DFT results

LAK on r2SCAN geometries gives an O atom (bonded to 1 In and 2 Ga; 2.90 Å from the defect) at interstitial H (charge -1; as H on metal; nearest metals Zn at 1.8 Å, In at 1.9 Å, In at 2.8 Å, Ga at 2.8 Å and In at 3.1 Å) in reduced-density amorphous InGaZnO4 (ρ = 5.24 g cm⁻³) (remark: such values missed their lab check; a learned potential made the glass; usually not the lowest form at this charge; the sign means little, as η is near 1) an electric quadrupole coupling constant C_Q of the O-17 nucleus of -5.61 MHz.